Simulation summary

MgCdTe2 [#160] by GGA-PBEsol -> V/N 33.8 Å³ per atom
Sc2GeSiO7 [#8], +1.5% shear strain between [010] and [001] by rigid-ion Morse (force field) -> energy difference ΔE with respect to the unstrained lattice 0.811 meV/atom, σ_shear 1.428 GPa
Hf2ZrV2O10 [#160] by GGA-PBEsol (remark: doubtful) -> max. atomic spin moment m_s 1.103 μ_B
NaCl-type erbium phosphide by GGA-PBEsol (remark: not the ground state) -> theoretical density 7.690 g/cc, mean nearest-neighbour (NN) spacing 2.776 Å, cell length a 5.553 Å, P-site bond length averaged over the 6 nearest neighbours 2.776 Å; vs measured: density 7.472 g/cm³ (X-ray), a = 5.606 Å (NaCl type)
Zn4SnSiO8 [F-43m] by GGA-PBEsol -> V/N 10.6 Å³ per atom
Ba3Ca3AlBiO2 [#115] by r²SCAN (remark: doubtful) -> electronic density of states near the Fermi level (within about 0.2 eV) 0.145 states/eV per atom
Pt3PdSi4 [Pm] by SevenNet-0 (machine-learned potential) -> heat of formation -0.64 eV atom⁻¹
Cs3Cl2Br [#71], -2.4% uniaxial strain along [100] by r²SCAN (remark: doubtful) -> harmonic mean of the directional hole effective masses 1.648 m₀
Ga3Al2P5 [#160] by GGA-PBE (remark: without LO-TO splitting) -> ω_max(Γ) 453 cm-1
Na2Mn3VO8 [#166], at 8 GPa by LDA -> magnetic moment per atom 0.65 Bohr magnetons per atom
epsilon-FeSi [P213] by r²SCAN -> V/N 10.7 Å³ per atom
defect chalcopyrite mercury gallium telluride by r2SCAN+rVV10 -> V/N 32.0 Å³ per atom